Calculated properties

HSE06 hybrid DFT predicts that a (001)-oriented surface of orthorhombic YAgSi in No. 62 (11.9 Å thick layer) (remark: doubtful: it includes the strain energy of another functional's geometry) has a surface energy σ of 1.60 J/m^2. WC gives the (10-10) surface of Al3As2Sb in P63mc (10.7 Å film) (remark: doubtful: it includes the strain energy of another functional's geometry) a surface energy σ of 0.59 J/m^2. HSE06 hybrid DFT gives a (100)-oriented surface of tetragonal SrPtGa3 in No. 107 (10.9 Å thick layer) (remark: doubtful: it includes the strain energy of another functional's geometry) a surface energy σ of 0.93 J/m^2. PET-OMAD-S (machine-learned potential) predicts that a (010)-oriented surface of orthorhombic BeZnS2 in No. 26 (18.8 Å thick layer) has a surface energy σ of 0.57 J/m^2. r2SCAN meta-GGA predicts that a (110)-oriented surface of tetragonal Ag3Cu2 in No. 99 (6.1 Å thick layer) has a surface energy σ of 1.17 J/m^2. HSE06 hybrid DFT gives a (101)-oriented surface of tetragonal NbAu4 in No. 139 (8.6 Å thick layer) (remark: doubtful: it includes the strain energy of another functional's geometry) a surface energy σ of 1.42 J/m^2. PBEsol+D3(BJ) predicts that a (001)-oriented surface of monoclinic BeP2 in No. 14 (6.9 Å thick layer) (remark: doubtful: it includes the strain energy of another functional's geometry) has a surface energy σ of 1.39 J/m^2. SOGGA gives a (010)-oriented surface of orthorhombic Ag5Al in No. 65 (12.1 Å thick layer) a surface energy σ of 1.22 J/m^2. WC gives a (001)-oriented surface of cubic Ti3Zn2O in No. 213 (5.1 Å thick layer) (remark: doubtful: it includes the strain energy of another functional's geometry) a surface energy σ of 2.49 J/m^2. EAM (force field) gives a (110)-oriented surface of tetragonal Au5Ag4Al in No. 123 (6.2 Å thick layer) a surface energy σ of 1.02 J/m^2. GGA-PBEsol predicts that a (001)-oriented surface of tetragonal TaNi4P2 in No. 136 (7.0 Å thick layer) has a surface energy σ of 2.31 J/m^2. HSEsol gives a (001)-oriented surface of tetragonal Ca2RhN2 in No. 139 (6.1 Å thick layer) (remark: doubtful: it includes the strain energy of another functional's geometry) a surface energy σ of 0.93 J/m^2.